Calculated properties

Q: What does r2SCAN give for ZrTiSi$_2$ (No. 31)?
A: The K$_0$ is 151 GPa.